DFT results

NbSn2S6 (P-31m), sheet, 1 layer by PBEsol+DMFT => largest lasting moment of a d shell in the paramagnet 0.202 μB, largest instantaneous moment of a d shell 1.654 μB, mass enhancement of the quasiparticles 1.122
Sn3Ge5 (Fmm2, orthorhombic), Sb on the Ge site (Sb_Ge) (site 2 of 3), 1 in 20 by r2SCAN+SOC (remark: doubtful: it includes the strain energy of another functional's geometry) => substitution energy 0.4 eV